First-principles data

ScGa4AlAs6 (P3m1) | r²SCAN (remark: doubtful) | CBM effective mass: 0.93 mₑ
NaPtPS4 (I4/mcm) | MACE-MPA-0 (machine-learned potential) | GH: 11.53 GPa | Young's modulus (Voigt–Reuss–Hill average): 29.92 GPa | C11: 26.65 GPa | C12: 19.09 GPa | C13: 8.25 GPa | C33: 126.9 GPa
Cs2Pb2O3 (I213) | LDA | volume: 25.0 Å³ per atom
Sc6RhP2 (P-62m) | PBEsol+DMFT | largest screened d-shell local moment in the paramagnetic phase: 0.034 μ_B | largest unscreened (instantaneous) d-shell local moment: 1.203 μ_B | quasiparticle mass enhancement: 1.005